PBEsol predicts that MnFe2Ni9 in Cmmm, #65 has a near-Fermi-level density of states (DOS, window half-width ≈ 0.4 eV) of 0.834 states/eV per atom, a spin polarisation of the electronic states near the Fermi level of -33.85 % and a maximum local spin moment of 3.231 Bohr magnetons.